Formula, Space group, Theory, Result
BaPdGaSn, #160, DFT (r2SCAN), field gradient Vzz (Sn) -3.33 ×10²¹ V/m²; field gradient's asymmetry (Sn) 0.00
Y₂Ni₃ZnSi₄, #115, DFT (r2SCAN), field gradient Vzz (Y) 3.94 ×10²¹ V/m²; field gradient's asymmetry (Y) 0.31; field gradient Vzz (Zn) -1.67 ×10²¹ V/m²; field gradient's asymmetry (Zn) 0.00; quadrupole coupling size (Zn) 4.91 MHz; highest NQR line (Zn) 1.47 MHz
ZrRhPdPt, #47, DFT (r2SCAN), field gradient Vzz (Pd) -5.60 ×10²¹ V/m²; field gradient's asymmetry (Pd) 0.14; quadrupole coupling size (Pd) 89.4 MHz; highest NQR line (Pd) 26.7 MHz
NbS₂, #166, r²SCAN+rVV10, field gradient Vzz (Nb) -7.08 ×10²¹ V/m²; field gradient's asymmetry (Nb) 0.00; quadrupole coupling size (Nb) 54.8 MHz; highest NQR line (Nb) 9.13 MHz
Rb₂ZrO₃, #63, DFT (r2SCAN), field gradient Vzz (Rb) -3.29 ×10²¹ V/m²; field gradient's asymmetry (Rb) 0.74; quadrupole coupling size (Rb) 10.6 MHz; highest NQR line (Rb) 5.78 MHz; field gradient Vzz (Zr) 6.05 ×10²¹ V/m²; field gradient's asymmetry (Zr) 0.87
TbMgNi, #63, DFT (r2SCAN), field gradient Vzz (Mg) -1.15 ×10²¹ V/m²; field gradient's asymmetry (Mg) 0.25; quadrupole coupling size (Mg) 5.53 MHz; highest NQR line (Mg) 1.64 MHz; field gradient Vzz (Ni) 5.84 ×10²¹ V/m²; field gradient's asymmetry (Ni) 0.43
CuNbO3Cl, P-1, r²SCAN+U, field gradient Vzz (Cu) 17.8 ×10²¹ V/m²; field gradient's asymmetry (Cu) 0.72; quadrupole coupling size (Cu) 94.8 MHz; highest NQR line (Cu) 51.3 MHz; field gradient Vzz (Nb) 8.62 ×10²¹ V/m²; field gradient's asymmetry (Nb) 0.43
ordered LaSn₀.₂₅Si₀.₇₅, #8, DFT (r2SCAN), field gradient Vzz (Sn) -16.1 ×10²¹ V/m²; field gradient's asymmetry (Sn) 0.61
RbCaZnI₅, #15, r²SCAN+rVV10, field gradient Vzz (Rb) 3.53 ×10²¹ V/m²; field gradient's asymmetry (Rb) 0.25; quadrupole coupling size (Rb) 11.4 MHz; highest NQR line (Rb) 5.75 MHz; field gradient Vzz (Ca) -2.38 ×10²¹ V/m²; field gradient's asymmetry (Ca) 0.27
Y₃IrPt₂In₃, #189, DFT (r2SCAN), field gradient Vzz (Y) 0.72 ×10²¹ V/m²; field gradient's asymmetry (Y) 0.41; field gradient Vzz (In) 2.74 ×10²¹ V/m²; field gradient's asymmetry (In) 0.35; quadrupole coupling size (In) 51.2 MHz; highest NQR line (In) 8.44 MHz
EuBrCl, #62, r²SCAN+rVV10, field gradient Vzz (Eu) -5.58 ×10²¹ V/m²; field gradient's asymmetry (Eu) 0.85; quadrupole coupling size (Eu) 122 MHz; highest NQR line (Eu) 33.1 MHz; field gradient Vzz (Br) -5.50 ×10²¹ V/m²; field gradient's asymmetry (Br) 0.03
Ti₃AsTe₃, #176, r²SCAN+rVV10, field gradient Vzz (Ti) -3.22 ×10²¹ V/m²; field gradient's asymmetry (Ti) 0.46; quadrupole coupling size (Ti) 19.2 MHz; highest NQR line (Ti) 4.03 MHz; field gradient Vzz (As) 1.02 ×10²¹ V/m²; field gradient's asymmetry (As) 0.48
PbZnF₆, #148, DFT (r2SCAN), field gradient Vzz (Pb) -2.35 ×10²¹ V/m²; field gradient's asymmetry (Pb) 0.00; field gradient Vzz (Zn) -0.76 ×10²¹ V/m²; field gradient's asymmetry (Zn) 0.00; quadrupole coupling size (Zn) 2.26 MHz; highest NQR line (Zn) 0.677 MHz
Mn₆Ga₂CN, #225, DFT (r2SCAN), field gradient Vzz (Mn) -9.13 ×10²¹ V/m²; field gradient's asymmetry (Mn) 0.18; quadrupole coupling size (Mn) 72.9 MHz; highest NQR line (Mn) 21.7 MHz; field gradient Vzz (Ga) 1.96 ×10²¹ V/m²; field gradient's asymmetry (Ga) 0.00
Cs₂TaF₇, #15, DFT (r2SCAN), field gradient Vzz (Cs) 7.02 ×10²¹ V/m²; field gradient's asymmetry (Cs) 0.64; quadrupole coupling size (Cs) 0.582 MHz; highest NQR line (Cs) 0.119 MHz; field gradient Vzz (Ta) -18.8 ×10²¹ V/m²; field gradient's asymmetry (Ta) 0.86
CaRhIn, Pnma, DFT (r2SCAN), field gradient Vzz (Ca) 1.45 ×10²¹ V/m²; field gradient's asymmetry (Ca) 0.23; quadrupole coupling size (Ca) 1.43 MHz; highest NQR line (Ca) 0.305 MHz; field gradient Vzz (Rh) -2.76 ×10²¹ V/m²; field gradient's asymmetry (Rh) 0.95
Y₂Cu₄P₅, #139, DFT (r2SCAN), field gradient Vzz (Y) 0.86 ×10²¹ V/m²; field gradient's asymmetry (Y) 0.00; field gradient Vzz (Cu) -3.09 ×10²¹ V/m²; field gradient's asymmetry (Cu) 0.63; quadrupole coupling size (Cu) 16.5 MHz; highest NQR line (Cu) 8.76 MHz
AuGeBi, #5, r²SCAN+rVV10, field gradient Vzz (Ge) 7.02 ×10²¹ V/m²; field gradient's asymmetry (Ge) 0.18; quadrupole coupling size (Ge) 33.3 MHz; highest NQR line (Ge) 5.53 MHz; field gradient Vzz (Bi) 13.0 ×10²¹ V/m²; field gradient's asymmetry (Bi) 0.39
NaCdInCl₄, #11, r²SCAN+rVV10, field gradient Vzz (In) 3.40 ×10²¹ V/m²; field gradient's asymmetry (In) 1; quadrupole coupling size (In) 63.5 MHz; highest NQR line (In) 9.67 MHz
CaZn₈, #139, DFT (r2SCAN), field gradient Vzz (Ca) -1.11 ×10²¹ V/m²; field gradient's asymmetry (Ca) 0.00; quadrupole coupling size (Ca) 1.09 MHz; highest NQR line (Ca) 0.234 MHz
Sc₆Sb₅Se, #12, DFT (r2SCAN), field gradient Vzz (Se) 0.35 ×10²¹ V/m²; field gradient's asymmetry (Se) 0.26
BaMg₉Ag₃, #12, DFT (r2SCAN), field gradient Vzz (Ba) 4.25 ×10²¹ V/m²; field gradient's asymmetry (Ba) 0.03; quadrupole coupling size (Ba) 24.2 MHz; highest NQR line (Ba) 12.1 MHz
Y₃IrAu₂Zn₃, #189, DFT (r2SCAN), field gradient Vzz (Y) 1.81 ×10²¹ V/m²; field gradient's asymmetry (Y) 0.41; field gradient Vzz (Zn) 3.83 ×10²¹ V/m²; field gradient's asymmetry (Zn) 0.34; quadrupole coupling size (Zn) 11.3 MHz; highest NQR line (Zn) 3.32 MHz
LaPtGa₂Al₄, #123, DFT (r2SCAN), field gradient Vzz (La) 8.13 ×10²¹ V/m²; field gradient's asymmetry (La) 0.00; quadrupole coupling size (La) 40.5 MHz; highest NQR line (La) 8.68 MHz; field gradient Vzz (Ga) -0.98 ×10²¹ V/m²; field gradient's asymmetry (Ga) 0.00
Zr₂NbCu, #123, DFT (r2SCAN), field gradient Vzz (Zr) 6.51 ×10²¹ V/m²; field gradient's asymmetry (Zr) 0.00; quadrupole coupling size (Zr) 27.7 MHz; highest NQR line (Zr) 8.31 MHz; field gradient Vzz (Nb) 7.44 ×10²¹ V/m²; field gradient's asymmetry (Nb) 0.00
Na₄MoO₂N₂, #2, DFT (r2SCAN), field gradient Vzz (Mo) 4.84 ×10²¹ V/m²; field gradient's asymmetry (Mo) 0.48; quadrupole coupling size (Mo) 2.57 MHz; highest NQR line (Mo) 0.741 MHz
CeRhC₂, #78, DFT (r2SCAN), field gradient Vzz (Rh) 18.9 ×10²¹ V/m²; field gradient's asymmetry (Rh) 0.14
NbMnP, #62, DFT (r2SCAN), field gradient Vzz (Nb) -2.61 ×10²¹ V/m²; field gradient's asymmetry (Nb) 0.08; quadrupole coupling size (Nb) 20.2 MHz; highest NQR line (Nb) 3.37 MHz; field gradient Vzz (Mn) 2.04 ×10²¹ V/m²; field gradient's asymmetry (Mn) 0.31
Sr₃Zn₄Al₄, #217, DFT (r2SCAN), field gradient Vzz (Sr) -6.73 ×10²¹ V/m²; field gradient's asymmetry (Sr) 0.00; quadrupole coupling size (Sr) 49.6 MHz; highest NQR line (Sr) 8.27 MHz; field gradient Vzz (Zn) -1.68 ×10²¹ V/m²; field gradient's asymmetry (Zn) 0.00
Hg₂AsBr, #51, r²SCAN+rVV10, field gradient Vzz (As) 5.14 ×10²¹ V/m²; field gradient's asymmetry (As) 0.44; quadrupole coupling size (As) 38.6 MHz; highest NQR line (As) 19.9 MHz; field gradient Vzz (Br) 18.4 ×10²¹ V/m²; field gradient's asymmetry (Br) 0.30
Y₅GaAl₂, #140, DFT (r2SCAN), field gradient Vzz (Ga) 1.88 ×10²¹ V/m²; field gradient's asymmetry (Ga) 0.00; quadrupole coupling size (Ga) 7.79 MHz; highest NQR line (Ga) 3.90 MHz; field gradient Vzz (Al) 0.80 ×10²¹ V/m²; field gradient's asymmetry (Al) 0.77
Zr₂CoRu, #123, DFT (r2SCAN), field gradient Vzz (Zr) 0.33 ×10²¹ V/m²; field gradient's asymmetry (Zr) 0.00; quadrupole coupling size (Zr) 1.41 MHz; highest NQR line (Zr) 0.423 MHz; field gradient Vzz (Co) 0.63 ×10²¹ V/m²; field gradient's asymmetry (Co) 0.00